Calculated properties

RuCo intermetallic (C2/m), uniaxially strained by +0.75% along [010] by DFT-PBE → volume 12.3 Å³/atom
Fe4PtNi3 intermetallic (I4/mmm) by EAM (force field) (remark: without LO-TO splitting) → highest zone-center phonon frequency 294 cm-1
WMoS2Te2 (P3m1), -2% biaxial strain in the (0001) plane by PET-OMAD-S+D3(BJ) (machine-learned potential) → energy relative to the unstrained cell 11.02 meV/atom, mean in-plane stress, positive in tension -4.835 GPa
ordered In0.25Al0.75N (Cm), uniaxially strained by +1% along [001] by PBE+D3(BJ) → volume 11.8 Å³/atom
InFe2GaO5 (indium iron gallium oxide) (C2/c) by PBE+U → formation energy -1.83 eV/atom
GeSi2N4 (R3m), +2.4% uniaxial strain along [1-100] by GFN1-xTB (tight binding) → theoretical smallest direct gap 2.624 eV
Er2Co3Ga9 intermetallic (Cmcm) by DFT-PBE → volume 15.7 Å³/atom
ordered Cd0.5Hg0.5Te (P3m1) by DFT-r2SCAN (remark: doubtful: the gap is so narrow that the bands may be inverted) → mean electron effective mass 0.03 m_e